Simulation summary

| formula | theory | Hirshfeld stockholder charge on the first product's indium atom [e] | length of the new carbon–hydrogen bond in the second reaction product [angstrom] | C–H Mayer bond order in the second product (new bond) | Hirshfeld atomic charge of C in the second reaction product [e] |
|---|---|---|---|---|---|
| bimolecular gas-phase abstraction step CF$_3$ + In(CH$_3$)$_3$ → CHF$_3$ + In(CH$_2$)(CH$_3$)$_2$ | ωB97X-D3(BJ) | 0.58 | 1.10 | 0.99 | 0.21 |